First-principles data

- tetragonal Li3AgCl3Br [I4mm], (100) surface plane, slab thickness = 12.9 Å: PBEsol (remark: doubtful: it includes the strain energy of another functional's geometry) surface energy per unit area 0.24 J/m^2
- Ni6In2BiSb [P2], neutral In vacancy (site 1 of 2), 30-atom cell: PBEsol near-Fermi-level density of states (DOS, window half-width ≈ 0.4 eV) 0.683 states/eV per atom
- α-quartz BeF2 [P3121], (0001) surface, 5.2 Å film: r2SCAN electron affinity χ 1.85 eV
- WVS4 [Pmmn], sheet, 1 layer: PBE+SOC DOS at the Fermi level 0.500 states/eV per atom
- titanium dioxide-B, (100) surface plane, slab thickness = 11.7 Å: HSEsol theoretical band-gap energy 4.40 eV; vs measured: TiO2 (TiO2 (B), C2/m): band gap = 3.0 eV (n-type)
- Rh2O3 [R-3c], neutral O vacancy, 40-atom cell: HSEsol theoretical widest gap in the density of states around E_F 1.467 eV, theoretical energy of the lowest unoccupied state relative to the highest occupied state 1.467 eV; vs measured: undoped Rh2O3 (I, R-3c): band gap = 1.4 eV
- trigonal Ga2AlAs3 [P3m1]: PBE length of lattice vector a 4.072 angstrom, c 9.965 angstrom
- monoclinic Hf2Ti2AuZn [Cm]: r2SCAN near-Fermi-level density of states (DOS, window half-width ≈ 0.4 eV) 0.603 states/eV per atom
- hexagonal niobium carbide [P63/mmc], (0001) surface plane, slab thickness = 4.4 Å: MACE-MPA-0 (machine-learned potential) surface energy per unit area 2.02 J/m^2; vs measured: NbC (Fm-3m): mean surface energy = 2.35 J/m²
- In2SeS [R3m], sheet, 1 layer: PBE+D3(BJ) (remark: doubtful) VBM depth below vacuum 6.09 eV
- GaAlSb2 [P-4m2]: optB88-vdW theoretical band-gap energy 0.28 eV
- orthorhombic W3Ag2 [Fmmm]: PBEsol near-Fermi-level density of states (DOS, window half-width ≈ 0.2 eV) 0.547 states/eV per atom
- monoclinic GeSi5N8 [Pm], C_N (site 6 of 8), substitution level 1/24: r2SCAN theoretical widest gap in the density of states around E_F 2.938 eV, theoretical energy of the lowest unoccupied state relative to the highest occupied state 1.318 eV
- cubic CuAu7 [Fm-3m]: EAM (force field) isotropic shear modulus μ (Hill approximation) 32.48 GPa, Young's modulus (Voigt–Reuss–Hill average) 91.46 GPa, elastic stiffness coefficient c11 188.5 GPa, elastic stiffness coefficient c12 153.9 GPa, elastic stiffness coefficient c44 49.48 GPa, VRH Poisson's ratio 0.408
- hexagonal Cu3Sn [P63/mmc], In_Sn, substitution level 1/6: PET-OMAD-S (machine-learned potential) substitutional energy -0.01 eV
- NiCu5 [P2/m], (001) surface, 6.2 Å film: PBE work function 4.78 eV